formula; symmetry; case; theory; remark; result
zinc-blende GaAs; F-43m; Re on Ga's site, neutral, 1e20 defects/cm³; PBEsol (partly with r²SCAN force constants) + T-matrix and Boltzmann transport; "the same calculation in r2SCAN missed its lab check; from a small supercell, whose images affect the defect strongly"; "defect contribution to the mean phonon scattering rate at 0.5 THz 0.042 ns⁻¹; defect contribution to the mean phonon scattering rate at 1 THz 0.88 ns⁻¹; defect contribution to the mean phonon scattering rate at 1.5 THz 13 ns⁻¹; defect contribution to the mean phonon scattering rate at 2 THz 38 ns⁻¹; defect contribution to the mean phonon scattering rate at 3 THz 31 ns⁻¹; defect contribution to the mean phonon scattering rate at 4 THz 21 ns⁻¹"
magnesium-doped ZrO2 in the polar Pca2_1 phase, Mg on 3.12% of cation sites with compensating V_O on 1.56% of O sites; -; (111)-oriented film at 0% biaxial strain, single Zr31MgO63 special quasirandom structure; r²SCAN; not checked against measurements; "εr^S (static, mean) 25.8; static dielectric constant normal to the film at fixed strain 26.1; direction-averaged optical permittivity 4.95; ε11^S (static, a = long axis) 21.6; clamped static relative permittivity along b 27.5; static dielectric tensor component ε33 at fixed strain, with 3 along the polar axis c 28.3"
cubic BAs; F-43m; Fe on B's site, neutral, 1 unpaired electron, 1e20 defects/cm³; r²SCAN + T-matrix and Boltzmann transport; "this method missed its lab check; leaves out scattering by the defect's spin or reorientation; rough, as its spin state depends on the k-points"; "κ_lat(200 K) 86.4 W/mK; κ_lat(400 K) 75.9 W/mK; κ_lat(600 K) 66.9 W/mK"
adsorbed acetylacetonato complex AlH2(acac) on Mo(110); -; acac: acetylacetonate; detailed balance with unit sticking on RPBE//rev-vdW-DF2; "the same calculation in rev-vdW-DF2 missed its lab check on binding energies; some starts fell apart, so it may be short-lived"; "log10 k_des(200 °C) in s⁻¹ 4.1; log10 k_des(300 °C) in s⁻¹ 6.8; log10 k_des(400 °C) in s⁻¹ 8.6"
CaHfO3 crystallized in a perovskite lattice; -; (001) epilayer, biaxial strain 0%, SG P21/m, pseudocubic a ≤ b, single domain, T = 0 K, const. strain; LDA; "not checked against measurements; functionals give different space groups"; "directionally averaged static relative permittivity εr 28.9; zero-frequency dielectric constant for E ⊥ film plane 23.9; static dielectric constant along a 23.6; static relative permittivity along the b axis 39.3; εc(0) 23.9"
[110] asymmetric tilt GB, 24.7°, (-6 6 5)/(-7 7 1), in fcc Cu; -; -; r²SCAN + Landauer transport; "this method missed its lab check; a lower structure may exist; may depend on the cell's size"; "RA 0.224 fΩ m²; average probability that an electron coming from the (-6 6 5) grain is reflected 18.3 %; average probability that an electron coming from the (-7 7 1) grain is reflected 22.4 %; ballistic Landauer conductance per unit area 0.9085 ×10¹⁵ S/m²"
Si; Fd-3m, #227; cleavage fracture along a (111) sheet of H_i defects, 15.61 H atoms/nm² (2 per primitive in-plane cell), charge-neutral supercell, cleaved between atomic layers 2.36 Å apart; r²SCAN; "the guests by themselves already part the crystal; on a k-mesh that may miss the band edges"; "theoretical Eg with the two halves rigidly pulled apart by 0.25 Å 1.05 eV; theoretical Eg with the two halves rigidly pulled apart by 0.45 Å 1.05 eV; theoretical Eg with the two halves rigidly pulled apart by 0.6 Å 1.05 eV; theoretical Eg with the two halves rigidly pulled apart by 0.65 Å 1.05 eV; theoretical Eg with the two halves rigidly pulled apart by 0.9 Å 1.05 eV; theoretical Eg with the two halves rigidly pulled apart by 1.4 Å 1.05 eV"
Ir; Fm-3m; free-standing 0.96 nm thick (100) film, 5 atomic layers, 300 K, current along [001]; PBEsol + non-self-consistent spin-orbit coupling on rescaled r²SCAN geometries; not checked against measurements; "G_ball/W (ΔEF = -0.2 eV) 20.3 G₀/nm; G_ball/W (ΔEF = -0.1 eV) 19.2 G₀/nm; G_ball/W (ΔEF = +0.1 eV) 18.9 G₀/nm; G_ball/W (ΔEF = +0.2 eV) 18.3 G₀/nm"
Si0.5Ge0.5(100)-(2×1), with one H on each dimer atom; -; etch step (*Ge)(*GeH)(*Si)SiH + H2O(g) → (*Ge)(*Si)SiH(OH) + *GeH2 (H2O breaking the Si-Ge dimer bond), site with one Si atom initially bonded to one H (1.49 Å), one Si (2.36 Å) and two Ge (2.40, 2.45 Å), 1.22 nm² surface cell; transition-state theory on r²SCAN+rVV10; "this method missed its lab check on barriers; one random arrangement of the alloy"; "log10 of the reaction rate per free site (s⁻¹) from the gas at 1 Torr and 25 °C -14.0; log10 of the reaction rate per free site (s⁻¹) from the gas at 1 Torr and 250 °C -6.8; log10 of the reaction rate per free site (s⁻¹) from the gas at 1 Torr and 600 °C -2.9; log10 of the rate constant (s⁻¹) from the adsorbed state at 25 °C -7.5; log10 of the rate constant (s⁻¹) from the adsorbed state at 250 °C 0.5"
4H-SiC; P63mc, #186; fluorine replacing carbon (FC), 4H phase, 1×10²⁰ cm⁻³ of off-center F_C(h) in the +1 charge state, without electron-phonon scattering; HSE06 (partly with r²SCAN force constants) + T-matrix and Boltzmann transport; "the same calculation in r2SCAN missed its lab check on dopants that give free carriers; the defect's scattering is probably a little low; from a small supercell, whose images affect the defect strongly"; "κL (⊥ c, 300 K) 176 W/mK; κph(300 K) along c 152 W/mK"
initially clean diamond(100)-(2×1) with symmetric dimers after adsorption of 7.9 O atoms per nm²; -; removal of one surface atom as C(g), surface area of 1.01 nm² per cell; RPBE//r²SCAN+rVV10; "not checked against measurements; a rebuilt layer, which a real surface needn't reach; an upper bound; its electronic state is in doubt; r2SCAN+rVV10's magnetism here may be an artefact"; minimum removal energy over the sites sampled, any ligands coming from the surface 10.32 eV
free-standing α-Ga2O3(0001) slab (corundum, R-3c) with 6 cation layers; -; top and bottom surfaces each with 1 H2O added per 22 Å², Miller indices of the 5.0 × 5.0 × 13.4 Å cell; one-shot HSE06 on r²SCAN+rVV10 orbitals and geometries; "not checked against measurements; sensitive to the arrangement of H"; ionisation energy minus that of the adsorbate-free film (taken from the bulk valence band edge, mean of both sides) 0.76 eV